Calculated properties

PW91+U gives LaGdPt2Bi2 [P-4m2] (remark: doubtful: it includes the strain energy of another functional's geometry) a ΔH_mix relative to GdPtBi (F-43m) and LaPtBi (F-43m) of 5.162 meV/atom.